crystal  symmetry  theory  remark  result  experimental value
cubic NaBeAlF6  F-43m  r2SCAN  -  net magnetic moment μ 0.00 μB per atom  -
monoclinic Li6Co3I14  P2/m  r²SCAN+rVV10  -  calculated lowest direct bandgap 0.08 eV  -
M'-lutetium tantalate  P2/c  r2SCAN  -  theoretical density 9.77 g/cm3; decomposition energy (negative if stable) -64 meV per atom; energy of cohesion 7.47 eV per atom  LuTaO4 (phase not stated): density = 9.75 g/cm³
NaFe(BF4)F2  P2/c  r2SCAN  the magnetic order is undecided  net magnetic moment μ 0.44 μB per atom  -
orthorhombic K3NaP6  F222  r²SCAN+rVV10  -  theoretical density 2.06 g/cm3; energy of cohesion 3.03 eV per atom  -
monoclinic Lu2TiO5  C2/c  r2SCAN  -  formation energy per atom -3.63 eV per atom  -
tetragonal Ba2BC2  I4/mmm  PBE  -  formation energy per atom 0.18 eV per atom  -
rhombohedral Sc3Cr3S7  R3  r2SCAN  -  cell volume per atom 18.4 A^3/atom  -